Simulation summary

HSE06 on r2SCAN geometries predicts that an O atom (bonded to 4 Zn; 3.13 Å from the defect) at an O vacancy with one H 2.3 Å away (charge -1; as H on metal; the missing O was bonded to 1 In and 4 Zn; the metals nearest to the vacant site are Zn at 1.5 Å, Zn at 1.7 Å, Zn at 2.0 Å, Zn at 2.4 Å and In at 2.4 Å) in amorphous indium-zinc oxide (1:5 In:Zn) (remark: such values missed their lab check; a learned potential made the glass; it may ionize in a larger cell; metals trap two of the electrons, and in HSE06 such forms are almost never as stable as charge +1) has a ¹⁷O C_Q of 3.02 MHz.
PBEsol on HSE06 geometries predicts that Zr on Si's site next to interstitial Cu in alpha-quartz SiO2 (P3221) (charge 0, spin 1/2, about C1 symmetry, nucleus: O with 2 Si at 1.63 to 1.64 Å and 1 Cu at 2.13 Å, 2.13 Å from the atom with the most spin) (remark: this charge is never the stable one) has a ¹⁷O hyperfine coupling (Axx + Ayy + Azz)/3 of -38.2 MHz, a uniaxial hyperfine constant b of the oxygen-17 nucleus (A∥ = a + 2b) of -2.65 MHz, a ¹⁷O NQCC of -4.80 MHz and a Voronoi spin population of the atom of 0.025 electrons.
PBEsol gives the perovskite polymorph of BaSnO3 (film orientation: (111), biaxial strain: +2%, SG: R-3c, axes: pseudocubic, a ≤ b ≤ c) (remark: the same calculation in r2SCAN+rVV10 missed its lab check; functionals give different space groups; the gap is narrow, which makes responses unsure; r2SCAN+rVV10 missed a lab check of how strain shifts anatase's soft mode) a fractional soft-mode contribution to ε_ion along a of 0.26 and a fractional soft-mode contribution to ε_ion along b of 0.26.
RPBE//rev-vdW-DF2 gives the reaction SiH4* → SiH3* + H* on Ru(0001) precovered with 1.3 hfac per nm² (1.59 nm² cell, hfac: hexafluoroacetylacetonate) (remark: no saddle, as the path falls straight to the products; a reactant or product has no intact minimum) an energy at the proposed path's maximum minus that of the non-interacting adsorbed products of 0.19 eV and an E_max(proposed path) − E(gas-phase reactant) of -2.20 eV.